Computed values

With DD-RSH-CAM, we obtain for P replacing Zn in ordered Mg₀.₅Zn₀.₅Se (space group P4̄m2) (ordered alloy) a nearest-neighbour distance d_NN of P (neighbour: Se), charge 0 of 2.36 angstrom, a displacement of P from the lattice site in charge state 0 of 1.11 angstrom, a nearest-neighbour distance d_NN of P (neighbour: Se), charge -1 of 2.42 angstrom, a displacement of P from the lattice site in charge state -1 of 0.93 angstrom, a nearest-neighbour distance d_NN of P (neighbour: Se), charge -2 of 2.42 angstrom and a displacement of P from the lattice site in charge state -2 of 1.62 angstrom.